Computed values

formula & system & functional & remark & result \\
\hline
gaseous Mo(Me-amd)⁻ & septet, anion of: (N,N'-dimethylacetamidinato)molybdenum & ωB97X-D3(BJ) & a ground state's spin is unsure & zero-point energy correction 3.523 eV \\
gaseous SiH2(NHMe2)⁻ & doublet, in loosely held pieces, anion of: (dimethylamine)dihydridosilicon & ωB97X-D3(BJ) & the ion is at best metastable & zero-point energy correction 2.851 eV \\
gaseous PtCp(OH)⁺ & doublet, cation of: (cyclopentadienyl)(hydroxo)platinum & ωB97X-D3(BJ) & - & zero-point energy correction 2.677 eV \\
gaseous Ga(GeH3)Cl2 & name: dichloro(germyl)gallium & ωB97X-D3(BJ) & - & zero-point energy correction 0.718 eV; smallest harmonic wavenumber 28 1/cm; max. harmonic vib. freq. 2206 1/cm \\
gaseous MoF5(SMe)⁺ & doublet, cation of: pentafluoro(methanethiolato)molybdenum & ωB97X-D3(BJ) & - & zero-point energy correction 1.397 eV \\
gaseous [(NbCl5)2]⁻ & doublet, anion of: niobium pentachloride dimer & ωB97X-D3(BJ) & - & zero-point energy correction 0.383 eV \\
gaseous BCl(OEt) & name: chloro(ethoxo)boron & ωB97X-D3(BJ) & - & zero-point energy correction 2.049 eV \\
gaseous MoF5Cl & name: chloropentafluoromolybdenum & ωB97X-D3(BJ) & - & zero-point energy correction 0.371 eV; smallest harmonic wavenumber 102 1/cm; max. harmonic vib. freq. 752 1/cm \\
gaseous Al(NCO)2 & name: bis(isocyanato)aluminium & ωB97X-D3(BJ) & - & zero-point energy correction 0.744 eV; smallest harmonic wavenumber 36 1/cm; max. harmonic vib. freq. 2383 1/cm \\
gaseous MnH(CO)⁺ & sextet, cation of: carbonylhydridomanganese & ωB97X-D3(BJ) & - & zero-point energy correction 0.319 eV; smallest harmonic wavenumber 111 1/cm; max. harmonic vib. freq. 2362 1/cm \\
gaseous Zn(OAc)2⁺ & doublet, rearranged, cation of: bis(acetato)zinc & ωB97X-D3(BJ) & - & zero-point energy correction 2.754 eV \\
gaseous PH2(iPr)⁺ & doublet, cation of: isopropylphosphine & ωB97X-D3(BJ) & - & zero-point energy correction 3.042 eV \\
gaseous Sn(OH)(dmap)⁻ & doublet, rearranged, anion of: (1-dimethylamino-2-propoxo)(hydroxo)tin & ωB97X-D3(BJ) & the ion is at best metastable & zero-point energy correction 5.009 eV \\
gaseous HfCp2(NH2)2⁺ & doublet, cation of: diamidobis(cyclopentadienyl)hafnium & ωB97X-D3(BJ) & - & zero-point energy correction 6.042 eV \\
gaseous Co(OH)2 & name: dihydroxocobalt & ωB97X-D3(BJ) & - & zero-point energy correction 0.682 eV; smallest harmonic wavenumber 120 1/cm; max. harmonic vib. freq. 3966 1/cm \\
gaseous PtOF⁺ & triplet, cation of: fluorooxoplatinum & ωB97X-D3(BJ) & - & zero-point energy correction 0.111 eV \\
gaseous SnMe3(Me-amd) & name: (N,N'-dimethylacetamidinato)trimethyltin & ωB97X-D3(BJ) & - & zero-point energy correction 6.547 eV \\
gaseous NbOBr3⁻ & doublet, anion of: tribromooxoniobium & ωB97X-D3(BJ) & - & zero-point energy correction 0.140 eV; smallest harmonic wavenumber 27 1/cm; max. harmonic vib. freq. 1026 1/cm \\
gaseous AlCl(OSiMe3)⁻ & singlet, anion of: chloro(trimethylsiloxo)aluminium & ωB97X-D3(BJ) & - & zero-point energy correction 3.174 eV \\
gaseous WCl5(OiPr)⁻ & doublet, anion of: pentachloro(isopropoxo)tungsten & ωB97X-D3(BJ) & - & zero-point energy correction 2.868 eV \\
gaseous GeH(NH2)3 & name: triaminogermane & ωB97X-D3(BJ) & - & zero-point energy correction 2.354 eV \\
gaseous Zr(CF3)(OMe)3⁻ & doublet, anion of: trimethoxo(trifluoromethyl)zirconium & ωB97X-D3(BJ) & - & zero-point energy correction 3.676 eV \\
gaseous CuCp(SMe2) & name: (cyclopentadienyl)(dimethyl sulfide)copper & ωB97X-D3(BJ) & - & zero-point energy correction 4.392 eV \\
gaseous Si(OtBu)3⁻ & singlet, anion of: tris(tert-butoxo)silicon & ωB97X-D3(BJ) & - & zero-point energy correction 10.319 eV \\
gaseous GeH2(OMe) & name: dihydrido(methoxo)germanium & ωB97X-D3(BJ) & - & zero-point energy correction 1.537 eV; smallest harmonic wavenumber 107 1/cm; max. harmonic vib. freq. 3124 1/cm \\
gaseous TaOBr & name: bromooxotantalum & ωB97X-D3(BJ) & a ground state's spin is unsure & zero-point energy correction 0.090 eV \\
gaseous PFCl⁻ & singlet, anion of: chlorofluorophosphorus & ωB97X-D3(BJ) & - & zero-point energy correction 0.083 eV \\
gaseous IrCp(CO)(SMe2)⁺ & doublet, cation of: carbonyl(cyclopentadienyl)(dimethyl sulfide)iridium & ωB97X-D3(BJ) & - & zero-point energy correction 4.707 eV \\
gaseous ScBr3⁻ & doublet, anion of: scandium tribromide & ωB97X-D3(BJ) & - & zero-point energy correction 0.061 eV \\
gaseous InMe2(dmp)⁻ & doublet, rearranged, anion of: (3-dimethylaminopropyl)dimethylindium (DADI) & ωB97X-D3(BJ) & the ion is at best metastable & zero-point energy correction 6.419 eV \\
gaseous TiBr4 & name: titanium tetrabromide & ωB97X-D3(BJ) & - & zero-point energy correction 0.119 eV; smallest harmonic wavenumber 71 1/cm; max. harmonic vib. freq. 418 1/cm \\
gaseous Ru(OAc)2⁻ & doublet, anion of: bis(acetato)ruthenium & ωB97X-D3(BJ) & - & zero-point energy correction 2.791 eV \\